{"compound": "an O vacancy near the interface of SiO2 on Si(001) (model 2)", "system": "1.4 Å into the Si from interface 1, total charge 0, reaction: Si-Si + H2 → Si-H + H-Si", "method": "r²SCAN + transition-state theory with a kT/h prefactor", "remark": "one path at one site in one model; may include a change elsewhere in the stack; not checked against measurements", "decadic logarithm of the ZPVE-corrected rate constant of the reverse reaction in s⁻¹ at 125 °C": -8.5, "decadic logarithm of the ZPVE-corrected rate constant of the reverse reaction in s⁻¹ at 400 °C": 0.5}
{"compound": "Si DB with three Si nearest neighbours near the interface of Si(001)/SiO2/HfO2", "system": "0.6 Å into the Si from interface 4, the lower (001) face of Si against SiO2, total charge 0, reaction: Si• + HF → Si-F + H", "method": "r²SCAN + transition-state theory with a kT/h prefactor", "remark": "one path at one site in one model; the released atom ends up bonded, not free; not checked against measurements", "decadic logarithm of the ZPVE-corrected rate constant of the reverse reaction in s⁻¹ at 125 °C": -3.7, "decadic logarithm of the ZPVE-corrected rate constant of the reverse reaction in s⁻¹ at 400 °C": 3.3}
{"compound": "regular Zn-O bond near the a-Al2O3/a-InGaZn4O7 interface", "system": "0.2 Å into the amorphous Al2O3 from interface 1, total charge 0, reaction: among the atoms of Zn-O + HF, a step that breaks Zn-O, O-H, O-Al, Al-O, Al-O, Al-O, Al-O and F-H and forms Ga-O, O-Al, O-Al, O-Al, Al-O, Al-F, Al-O, Al-O, Al-O, Al-F, Al-O and O-H", "method": "RPBE + transition-state theory with a kT/h prefactor", "remark": "one path at one site in one model; a more direct path may be much lower; an end point may not be fully relaxed; more than one step, with one saddle converged; the products have a lower arrangement; not checked against measurements", "decadic logarithm of the ZPVE-corrected rate constant of the reverse reaction in s⁻¹ at 125 °C": 4.3, "decadic logarithm of the ZPVE-corrected rate constant of the reverse reaction in s⁻¹ at 400 °C": 8.1}
{"compound": "V_O defect in the interface region of Si4O5N2 on Si(001)", "system": "4.7 Å into the amorphous Si4O5N2 from interface 1, total charge 0, reaction: among the atoms of Si-Si + H2O, a step that breaks O-H and forms Si-H", "method": "HSE06 + transition-state theory with a kT/h prefactor", "remark": "one path at one site in one model; a more direct path may be much lower; may include a change elsewhere in the stack; not checked against measurements", "decadic logarithm of the ZPVE-corrected rate constant of the reverse reaction in s⁻¹ at 125 °C": -31.5, "decadic logarithm of the ZPVE-corrected rate constant of the reverse reaction in s⁻¹ at 400 °C": -13.1}
{"compound": "vacant O site near the boundary between non-crystalline Al2O3 and non-crystalline InGa3Zn2O8", "system": "6.7 Å into the amorphous InGa3Zn2O8 from interface 2, total charge +2, reaction: H in the O vacancy + H on a nearby anion → the vacancy + H2", "method": "HSE06 + transition-state theory with a kT/h prefactor", "remark": "one path at one site in one model; not checked against measurements", "decadic logarithm of the ZPVE-corrected rate constant of the reverse reaction in s⁻¹ at 125 °C": 10.7, "decadic logarithm of the ZPVE-corrected rate constant of the reverse reaction in s⁻¹ at 400 °C": 11.9}
{"compound": "two-Si-backed N dangling-bond trap near Si3N4 on polar-face GaN", "system": "1.8 Å into the amorphous Si3N4 from interface 2, the N face, (000-1), of GaN against Si3N4, total charge 0, reaction: among the atoms of N• + H2, a step that breaks N-H and N-H and forms N-H", "method": "HISS + transition-state theory with a kT/h prefactor", "remark": "one path at one site in one model; a more direct path may be much lower; an end point may not be fully relaxed; more than one step, with one saddle converged; the products have a lower arrangement; not checked against measurements", "decadic logarithm of the ZPVE-corrected rate constant of the reverse reaction in s⁻¹ at 125 °C": 10.6, "decadic logarithm of the ZPVE-corrected rate constant of the reverse reaction in s⁻¹ at 400 °C": 11.8}
{"compound": "dangling bond of N3≡Ga• type near the Al0.25Ga0.75N(0001)/Al2O3 interface", "system": "0.9 Å into the Al0.25Ga0.75N from interface 1, the Ga face, (0001), of Al0.25Ga0.75N against Al2O3, total charge 0, reaction: Ga• + HCl → Ga-Cl + H", "method": "HSE06 + transition-state theory with a kT/h prefactor", "remark": "one path at one site in one model; not checked against measurements", "decadic logarithm of the ZPVE-corrected rate constant of the reverse reaction in s⁻¹ at 125 °C": 5.2, "decadic logarithm of the ZPVE-corrected rate constant of the reverse reaction in s⁻¹ at 400 °C": 8.6}
{"compound": "interfacial Ge dangling bond (Si₂Ge back-bonds) at SiO2 on unstrained Si0.5Ge0.5(001)", "system": "0.9 Å into the Si0.5Ge0.5 from interface 1, total charge +1, reaction: Ge-H + H on an anion → bare Ge + H2", "method": "r²SCAN + transition-state theory with a kT/h prefactor", "remark": "one path at one site in one model; the same calculation in HSE06 missed its lab check", "decadic logarithm of the ZPVE-corrected rate constant of the reverse reaction in s⁻¹ at 125 °C": 6.3, "decadic logarithm of the ZPVE-corrected rate constant of the reverse reaction in s⁻¹ at 400 °C": 9.2}
{"compound": "SiO2 on biaxially strained Si0.75Ge0.25(001) (in-plane lattice constant of Si)", "system": "Si dangling bond (backed by two Si and one Ge, a centre of the Pb family) near the interface, 0.9 Å into the Si0.75Ge0.25 from interface 1, total charge 0, reaction: Si• + NH3 → Si-NH2 + H", "method": "LC-ωPBE + transition-state theory with a kT/h prefactor", "remark": "one path at one site in one model; the bonds that change differ from those named; the released atom ends up bonded, not free; may include a change elsewhere in the stack; the products have a lower arrangement; not checked against measurements", "decadic logarithm of the ZPVE-corrected rate constant of the reverse reaction in s⁻¹ at 125 °C": 3.7, "decadic logarithm of the ZPVE-corrected rate constant of the reverse reaction in s⁻¹ at 400 °C": 7.7}
{"compound": "O vacancy near the amorphous SiO2/amorphous InGaZnO4 interface (model 2)", "system": "6.4 Å into the amorphous InGaZnO4 from interface 2, total charge 0, reaction: the O vacancy + H2 → 2 H on its cations", "method": "r²SCAN+rVV10 + transition-state theory with a kT/h prefactor", "remark": "one path at one site in one model; not checked against measurements", "decadic logarithm of the ZPVE-corrected rate constant of the reverse reaction in s⁻¹ at 125 °C": -0.8, "decadic logarithm of the ZPVE-corrected rate constant of the reverse reaction in s⁻¹ at 400 °C": 5.0}
{"compound": "a Si dangling bond (backed by two C and one N) near the interface of nitrided SiO2 on 4H-SiC(11-20)", "system": "0.6 Å into the 4H-SiC from interface 1, total charge 0, reaction: Si• + HCl → Si-Cl + H", "method": "r²SCAN + transition-state theory with a kT/h prefactor", "remark": "one path at one site in one model; the products have a lower arrangement; not checked against measurements", "decadic logarithm of the ZPVE-corrected rate constant of the reverse reaction in s⁻¹ at 125 °C": 6.2, "decadic logarithm of the ZPVE-corrected rate constant of the reverse reaction in s⁻¹ at 400 °C": 9.2}
{"compound": "near-interface regular oxygen atom, a-Al2O3 on a-In3GaZn2O8", "system": "4.2 Å into the amorphous In3GaZn2O8 from interface 2, total charge +1, reaction: O-H → H on another O, sought towards the channel's middle", "method": "HSE06 + transition-state theory with a kT/h prefactor", "remark": "one path at one site in one model; the products have a lower arrangement; not checked against measurements", "decadic logarithm of the ZPVE-corrected rate constant of the reverse reaction in s⁻¹ at 125 °C": 8.6, "decadic logarithm of the ZPVE-corrected rate constant of the reverse reaction in s⁻¹ at 400 °C": 10.6}
{"compound": "Ga dangling bond with two As and one O back-bond near the Al2O3/Ga-terminated GaAs(001) interface", "system": "0.5 Å into the GaAs from interface 2, the lower cation-terminated (001) face of GaAs against Al2O3, total charge +1, reaction: Ga-H + H in a bond of the channel → bare Ga + H2", "method": "HISS + transition-state theory with a kT/h prefactor", "remark": "one path at one site in one model; the bonds that change differ from those named; not checked against measurements", "decadic logarithm of the ZPVE-corrected rate constant of the reverse reaction in s⁻¹ at 125 °C": -2.2, "decadic logarithm of the ZPVE-corrected rate constant of the reverse reaction in s⁻¹ at 400 °C": 4.2}
{"compound": "an O vacancy near the interface of amorphous HfO2 on amorphous In2O3", "system": "2.6 Å into the amorphous In2O3 from interface 2, total charge 0, reaction: the O vacancy + H2 → 2 H on its cations", "method": "r²SCAN+rVV10 + transition-state theory with a kT/h prefactor", "remark": "one path at one site in one model; may include a change elsewhere in the stack; not checked against measurements", "decadic logarithm of the ZPVE-corrected rate constant of the reverse reaction in s⁻¹ at 125 °C": -0.3, "decadic logarithm of the ZPVE-corrected rate constant of the reverse reaction in s⁻¹ at 400 °C": 5.3}
{"compound": "V_O defect in the interface region of GeO2 on Ge(001)", "system": "0.6 Å into the amorphous GeO2 from interface 1, total charge 0, reaction: Ge-Ge + H2O → Ge-OH + H-Ge", "method": "r²SCAN + transition-state theory with a kT/h prefactor", "remark": "one path at one site in one model; an end point may not be fully relaxed; may include a change elsewhere in the stack; not checked against measurements", "decadic logarithm of the ZPVE-corrected rate constant of the reverse reaction in s⁻¹ at 125 °C": -1.0, "decadic logarithm of the ZPVE-corrected rate constant of the reverse reaction in s⁻¹ at 400 °C": 4.9}
{"compound": "an N vacancy near the interface of Si3N4 on the polar faces of Al0.25Ga0.75N", "system": "1.2 Å into the amorphous Si3N4 from interface 1, the metal face, (0001), of Al0.25Ga0.75N against Si3N4, total charge +2, reaction: H in the N vacancy → the vacancy + H on a nearby anion", "method": "HSE06 + transition-state theory with a kT/h prefactor", "remark": "one path at one site in one model; a higher saddle may be missing; more than one step, with one saddle converged; the products have a lower arrangement; not checked against measurements", "decadic logarithm of the ZPVE-corrected rate constant of the reverse reaction in s⁻¹ at 125 °C": -17.6, "decadic logarithm of the ZPVE-corrected rate constant of the reverse reaction in s⁻¹ at 400 °C": -4.9}